{"compound": "a Si dangling bond (backed by three C) with Al in place of the Si near the interface of SiO2 on the polar faces of 4H-SiC", "system": "0.8 Å into the 4H-SiC from interface 1, the Si face, (0001), of 4H-SiC against SiO2", "method": "r²SCAN", "remark": "one site in one model; one charge is only metastable; the same calculation in HSE06 missed its lab check", "thermodynamic charge-state transition energy (0/-1) measured from the valence band top of 4H-SiC [eV]": 3.11}